When NiLa₂S (Cmcm, No. 63) is calculated with DFT-r2SCAN, the PDOS(EF) of lanthanum 5d orbitals per eV per atom of La is 0.93, the PDOS(EF) of lanthanum 4f orbitals per eV per atom of La is 0.12, the PDOS(EF) of nickel 3d orbitals per eV per atom of Ni is 0.34 and the PDOS(EF) of sulfur 3p orbitals per eV per atom of S is 0.061.